{"formula": "amorphous Ti0.62(Si,Ge)0.38 contact on Si0.5Ge0.5 (sample 4) with P next to 4 Ti, 2 Ge and 1 Si atoms at void site 1 of the film", "xc": "r2SCAN (VASP, relaxed, k points: 4)", "impurity segregation energy from the bulk [eV]": -1.19, "ΔSBH for electrons [eV]": 0.058, "volume increase due to the dopant [Å³]": 6.56}
{"formula": "sample 16 of the contact of amorphous Ti0.50Si0.50 on silicon with Si replaced by B at plane 3, site 2 (4 Si neighbours)", "xc": "HSE06 (our DFT code, unrelaxed, k points: 2)", "impurity segregation energy from the bulk [eV]": -0.56, "ΔSBH for electrons [eV]": 0.437}
{"formula": "Si0.5Ge0.5/amorphous Ti0.33(Si,Ge)0.67 interface (sample 2) with As in place of Si at site 1 of layer 1 (neighboring atoms: 2 Ge and 2 Si)", "xc": "HSE06 (VASP, unrelaxed)", "impurity segregation energy from the bulk [eV]": -1.05, "ΔSBH for electrons [eV]": -0.321}
{"formula": "B-on-Ge defect in atomic layer 5 (site 3, next to 1 Ge and 3 Si atoms) of the Si0.5Ge0.5/amorphous Ti0.50(Si,Ge)0.50 junction, sample 4", "xc": "HSE06+SOC", "impurity segregation energy from the bulk [eV]": -0.47, "ΔSBH for electrons [eV]": 0.800}
{"formula": "a-Ti0.50(Si,Ge)0.50/Si0.5Ge0.5 interface with Ga replacing Ge at site 1 of the amorphous film (5 Ti and 1 Ge neighbours, sample 13)", "xc": "HSE06 (VASP, unrelaxed, k points: 2)", "impurity segregation energy from the bulk [eV]": -0.79, "ΔSBH for electrons [eV]": 0.012}
{"formula": "As_Si in the film at the a-Ti0.62Si0.38/Si interface (sample 1, site 8, neighbors: 6 Ti, 2 Si)", "xc": "r2SCAN (our DFT code, on VASP's structure, k points: 4)", "impurity segregation energy from the bulk [eV]": -0.67, "ΔSBH for electrons [eV]": -0.013}